[DD-RSH-CAM] ordered Mg₀.₁₂₅Zn₀.₈₇₅Se (F-43m, cubic), Ag atom occupying a Mg lattice site, ordered phase of the alloy: shortest Ag–Se bond length, q = +1 = 2.53 angstrom, displacement of Ag from the lattice site in charge state +1 = 0.04 angstrom, shortest Ag–Se bond length, q = 0 = 2.56 angstrom, displacement of Ag from the lattice site in charge state 0 = 0.03 angstrom, shortest Ag–Se bond length, q = -1 = 2.57 angstrom, displacement of Ag from the lattice site in charge state -1 = 0.02 angstrom